{"compound": "Ca7Bi3O2", "space_group": "I4/mmm, no. 139", "system": "under biaxial strain of +2.4% in the (001) plane, other dimensions fixed", "method": "r2SCAN+D3(BJ)", "electronic DOS in a window of about ±0.4 eV centered on the Fermi energy [states/eV per atom]": 0.424, "ΔE vs. the undeformed cell [meV atom⁻¹]": 10.84, "average in-plane stress (tensile positive) [GPa]": 2.712}
{"compound": "Au2SiSe3", "space_group": "Cmc21, no. 36", "method": "LDA", "remark": "doubtful: it relaxed to a cell whose proportions differ from the given one's by over 8%", "harmonic mean of the directional hole effective masses [m_e]": 0.537}
{"compound": "RbAuC2", "space_group": "P4/mmm, no. 123", "method": "CAM-B3LYP", "computed band gap Eg [eV]": 5.85}
{"compound": "CrMnCo4Al2", "space_group": "P4/mmm", "method": "r2SCAN", "aggregate compressional wave velocity VP [km/s]": 6.992, "S-wave velocity of the polycrystalline material [km/s]": 3.940, "Debye temperature (elastic) [K]": 580.5}
{"compound": "C16H48Ge4Ga2P2", "space_group": "P-1, no. 2", "method": "HSE06+D3", "electron effective mass [m_e]": 0.51}
{"compound": "lithium aluminum diselenide", "space_group": "I-42d, no. 122", "system": "uniaxial strain ε = -1.6% along [100]", "method": "r2SCAN", "electron effective mass [m_e]": 0.39}
{"compound": "HfTa2Pt2S10", "space_group": "C2/m, no. 12", "system": "under biaxial strain of +3% in the (001) plane", "method": "rev-vdW-DF2", "computed band gap Eg [eV]": 0.00}
{"compound": "HfTaAg", "space_group": "P4/nmm", "method": "r2SCAN+SOC", "formation enthalpy [eV atom⁻¹]": -0.04}
{"compound": "GaBrI2", "space_group": "P-1, no. 2", "system": "pressure: 4 GPa", "method": "PBE0", "computed Eg (direct) [eV]": 3.390}
{"compound": "CCl3F3Sn", "space_group": "C2/m", "method": "rVV10", "remark": "doubtful", "electron effective mass [m_e]": 2.03}
{"compound": "BaPdMnGa", "space_group": "R3m", "method": "PBEsol", "total magnetic moment per atom [μ_B/atom]": 0.85}
{"compound": "Bi2CN2O2", "space_group": "P-3m1, no. 164", "system": "under biaxial strain of -1.2% in the (10-10) plane", "method": "PBEsol", "computed Eg (direct) [eV]": 2.321}
{"compound": "SnPd2SbBi2", "space_group": "Cm, no. 8", "method": "PET-MAD-S 1.6 (machine-learned potential)", "remark": "doubtful: it relaxed to a cell whose proportions differ from the given one's by over 8%", "formation enthalpy [eV atom⁻¹]": -0.23}
{"compound": "YWO4", "space_group": "Cmmm, no. 65", "system": "under biaxial strain of +3% in the (010) plane", "method": "PBEsol", "electronic DOS in a window of about ±0.2 eV centered on the Fermi energy [states/eV per atom]": 0.401, "ΔE vs. the undeformed cell [meV atom⁻¹]": 33.55, "average in-plane stress (tensile positive) [GPa]": 13.76}
{"compound": "Lu2Pb2O7", "space_group": "Fd-3m", "system": "at 4 GPa", "method": "revTPSS", "computed Eg (direct) [eV]": 1.081}
{"compound": "NaRhS2", "space_group": "R3m, no. 160", "method": "r2SCAN+rVV10", "electron effective mass [m_e]": 0.37}
{"compound": "CsNa2Bi", "space_group": "Fm-3m, no. 225", "method": "PET-OMat-S (machine-learned potential)", "lowest Γ-point phonon frequency excluding acoustic modes (imaginary reported as negative) [1/cm]": 47.79}
{"compound": "TaNb2Ru8Co", "space_group": "Cm, no. 8", "system": "under biaxial strain of -1.5% in the (001) plane", "method": "LDA", "computed band gap Eg [eV]": 0.00}
{"compound": "HgSn2Se3", "space_group": "I4/mmm, no. 139", "method": "LDA", "formation enthalpy [eV atom⁻¹]": -0.34}
{"compound": "beta-mercuric sulfide", "method": "vdW-DF3-opt1", "G_Hill [GPa]": 13.26, "isotropic Young's modulus in the Voigt–Reuss–Hill (VRH) scheme [GPa]": 36.99, "relative total energy (P3221 phase taken as zero) [meV atom⁻¹]": 34.07, "ν (Hill average)": 0.395, "aggregate compressional wave velocity VP [km/s]": 3.194, "S-wave velocity of the polycrystalline material [km/s]": 1.333, "observed": "HgS (cinnabar, P3121): longitudinal speed of sound 2.4 km/s, transverse speed of sound 1.27 km/s"}
{"compound": "La3Pt3InGaSn", "space_group": "Pm, no. 6", "system": "under biaxial strain of -1.5% in the (100) plane", "method": "PET-OMAD-S (machine-learned potential)", "average volume per atom [Å^3/atom]": 22.3}
{"compound": "RhSbS", "space_group": "Pmn21, no. 31", "method": "PBEsol", "remark": "without LO-TO splitting", "ω_max(Γ) [1/cm]": 341}
{"compound": "Au2Cu3", "space_group": "R-3m, no. 166", "method": "r2SCAN", "formation enthalpy [eV atom⁻¹]": 0.05}
{"compound": "Ca5In4Al", "space_group": "P4/mmm, no. 123", "method": "PET-OMAD-S (machine-learned potential)", "bulk modulus [GPa]": 38}